In6AlAs4Sb3 (Cm), Mg-on-In substitution (Mg_In) (site 3 of 6), sublattice concentration 1/18 by r2SCAN → substitution energy -0.05 eV
Ta5W(010) surface (Cmmm), 13.8 Å thick layer by vdW-DF → DOS near E_F (about ±0.2 eV) 1.227 states/eV per atom
Hf2Ti5N7 (R-3m), Pb-on-Ti substitution (Pb_Ti) (site 3 of 3), 6.67% Pb-doped by PBEsol → DOS near E_F (about ±0.4 eV) 0.383 states/eV per atom
BaMgAsF, (100) film, about 11 Å thick (on the ordered crystal's own axes), with Bi for the outermost As by PBEsol → conduction band minimum below the vacuum level 2.85 eV
Ni3PtAg5 (Imm2) by r2SCAN → DOS near E_F (about ±0.4 eV) 0.593 states/eV per atom, spin polarisation near the Fermi level -48.45 %, highest spin moment of any atom 0.726 μ_B, energy of mixing ΔE_mix (reference states: Ni4Ag5 and Pt4Ag5, both in space group I4/mmm) -29.89 meV atom⁻¹
Ti4Ru5Ga(110) surface (P4/mmm), 6.5 Å thick layer by HSE06 → work function 4.55 eV
Ca6Sn2O (Fm-3m), Mn-on-Sn substitution (Mn_Sn), sublattice concentration 1/8 by PBEsol (remark: doubtful: the moment doesn't fit the electron count, so bands are partly filled on this k-mesh) → M_tot per cell 4.487 μ_B, highest spin moment of any atom 4.382 μ_B
MoRhPt (I4mm), neutral Pt-site vacancy (V_Pt), 27-atom supercell, elemental reference states by HSE06 (remark: doubtful: it includes the strain energy of another functional's geometry) → formation enthalpy 3.02 eV
K2CoV2O7 (P-421m), neutral O-site vacancy (v_O) (next to 1 Co and 1 V), cell size N_atoms = 24 by PBEsol+U → M_tot per cell 6 μ_B, highest spin moment of any atom 2.674 μ_B
Ca3ZnAl3Sn2(10-10) surface (P-62m), 12.6 Å thick layer by LDA (remark: doubtful: it includes the strain energy of another functional's geometry) → specific surface energy 0.92 J m⁻²
Al3As2Sb (Pm), neutral H interstitial defect (H_i), 48-atom supercell, elemental reference states by optB88-vdW (remark: doubtful: it includes the strain energy of another functional's geometry) → formation enthalpy 1.39 eV
Ti5Ta (P-62m) by HSE06 → DOS near E_F (about ±0.4 eV) 0.967 states/eV per atom